{"formula": "silicon (001) (clean, 2x1 reconstruction)", "case": "band of the bend of SiH bonded to three Si (2 modes per cell) at the reacting site after the step Si2H6(g) → Si2H5* + H* (at the two atoms of one dimer (bare Si and bare Si)), supercell cross-section 2.4 nm²", "xc": "DFT (PBEsol)", "remark": "not checked against measurements; the product may have lower forms", "infrared intensity (per cell, field normal to the surface) [km/mol]": 0.1}
{"formula": "a-SiO2 (4.1 OH/nm²)", "case": "band of the symmetric C-H stretch of CH2 bonded to C and N (mixed with the symmetric C-H stretch of CH3 bonded to N; 2 modes per cell) at the reacting site before the step O-H* + O-Hf(NEtMe)3* → (O)2Hf(NEtMe)2* + HNEtMe (earlier: Hf(NEtMe)4 binds at O-H and loses NEtMe as HNEtMe), supercell cross-section 1.5 nm²", "xc": "DFT (PBEsol)", "remark": "not checked against measurements; one small patch, and a learned potential made the glass", "infrared intensity (per cell, field normal to the surface) [km/mol]": 15}